compound, space group, system, theory, remark, result
PdAu3In3Sn3, "P3m1, no. 156", "neutral Pd_Sn (6-fold site), supercell size: 30 atoms", r²SCAN, -, mean radial shift ⟨Δr⟩ of the defect's first neighbours (negative if inward) 0.109 angstrom; largest atomic shift in the host crystal 0.294 angstrom
SrTa4O11, P6322, -, MACE-MPA-0+D3(BJ) (machine-learned potential), -, ΔE_f -3.15 eV/atom
Y4ZnAl3, "P4/mmm, no. 123", -, r²SCAN, -, a-axis length 3.549 angstrom; unit-cell parameter c 14.74 angstrom
LaFeCuAl5, C2, -, PBEsol, -, calculated electronic band gap 0.00 eV
SnGe7Si4, "Pm, no. 6", "neutral V_Ge (site 2 of 7), 24-atom supercell, elemental reference states", PBEsol, doubtful: a label or description may not fit the structure that was computed, ΔE_f 2.19 eV
Lu2MoO6, I-42m, "(101) surface, 7.7 Å film", r2SCAN+rVV10, -, calculated electronic band gap 3.56 eV
CdIn4As4Se, R3m, "(11-20) surface, 8.6 Å film", HSE06, -, calculated smallest direct gap 1.487 eV
Mn5Fe5Ga2, "C2/m, no. 12", "Mo_Fe (next to 3 Fe, 3 Ga and 6 Mn), 20% Mo substitution", PBEsol, doubtful, a-axis length 10.85 angstrom; lattice constant b 3.579 angstrom; unit-cell parameter c 7.962 angstrom; mean dopant–neighbour distance over the 12 closest atoms 2.600 angstrom; volumetric strain based on volume per atom 3.574 %
Pt3Pd, "P63/mmc, no. 194", -, r2SCAN+D3(BJ)-ATM, -, ΔE_f 0.03 eV/atom
Sc2Zn3Si, Fmmm, -, HSE06, -, average volume per atom 17.0 Å³/atom
Y15AuO24, "R-3, no. 148", -, r2SCAN+D3(BJ), -, maximum local spin moment 0.880 μB
WMoTe4, -, sheet, vdW-DF3-opt2, -, calculated largest gap near E_F 1.021 eV; calculated HOMO-LUMO energy gap ΔE_HL 1.021 eV
ordered Ga0.4Al0.6As0.2Sb0.8, "Cm, no. 8", -, r2SCAN+D3(BJ)-ATM, -, hole effective mass m_h* harmonically averaged over directions 0.162 m_e
Na2LiRhH6, "Fm-3m, no. 225", -, HSE06, -, G_Hill 33.67 GPa; modulus of elasticity (Hill average) 79.95 GPa; single-crystal elastic constant C11 80.08 GPa; single-crystal elastic constant C12 23.86 GPa; single-crystal elastic constant C44 37.99 GPa; VRH Poisson's ratio 0.187
AsNbO4, "P-1, no. 2", "Sn_As, substituted fraction x = 1/6", r2SCAN+rVV10, -, substitution energy E_sub 0.50 eV
VPt3, "P63/mmc, no. 194", "Ag_Pt, substituted fraction x = 1/18", HSE06, "doubtful: the cells may be in different spin or electronic states, so their differences needn't come from the stated change", density of states within about 0.4 eV of the Fermi energy 0.558 states/eV per atom; spin polarization near the Fermi level 25.84 %; total magnetization of the cell 8.741 μB; maximum local spin moment 1.773 μB